formula	space group	theory	incompressibility [GPa]
YSc5C2	C2/m	r2SCAN meta-GGA	71